Simulation summary

Task: estimate the PBEsol+SOC result for Ti at the Al position (site 2 of 5) in GaAl₅As₃Sb₃ in Pm (site fraction 1/20).
Answer: total magnetic moment per cell 1.001 Bohr magnetons, highest spin moment of any atom 0.808 Bohr magnetons and maximum magnitude of the site-projected orbital moment 0.023 Bohr magnetons